crystal  system  method  remark  result
Co substituting for Si at the coincidence interface of tetragonal WSi2(110) with Si-terminated 3C-SiC(111)  one solute atom per 0.71 nm², matched at 4:9 surface cells, rotated by 0.2°, SiC strained by -1.7% and -2.5%  r2SCAN meta-GGA  not checked against measurements; an idealized interface, with no sites tried inside the SiC; may not be fully relaxed  E_seg,min (from a substitutional site in bulk WSi2, negative if bound) -1.19 eV
Sb substituting for Si at the coincidence interface of tetragonal WSi2(110) with Ta-terminated WC-type TaN(0001)  substituting for Si 1.0 Å from the interface plane, one solute atom per 0.71 nm², matched at 4:9 surface cells, rotated by 0.2°, TaN strained by 3.1% and 2.3%  r2SCAN meta-GGA  not checked against measurements; an idealized interface, with no sites tried inside the TaN  segregation energy E_seg (zero: solute substituting in bulk WSi2, negative: bound) -0.52 eV